First-principles data

reaction chd* → cyclo[CH2CHCHCHCHCH]* + H* on Si/Ti-terminated Ti5Si3(0001), chd: 1,3-cyclohexadiene | r2SCAN+rVV10//rev-vdW-DF2 (remark: not checked against measurements; run without spin, with rev-vdW-DF2's change with spin added; the program warned about an electronic state) | surface reaction energy ΔE, each adsorbate in its own cell -1.07 eV